First-principles data

cubic cobalt disilicide in Fm3̄m, (111) cleavage with As replacing Si atoms at the fracture plane, fluorite-type structure, 2.05 As per nm² (1 per 4 primitive surface cells), charge-neutral cell, cleaved between atomic planes 1.53 Å apart, Si-terminated on both sides
functional: RPBE on rescaled r2SCAN geometries
remark: not checked against measurements
segregation energy per As atom from the bulk to the relaxed fracture surface (negative for an embrittler): -1.38 eV
relative change in relaxed W_sep vs. the pure crystal: -16.7 %
relaxed W_sep (total for the two surfaces): 2.19 J m⁻²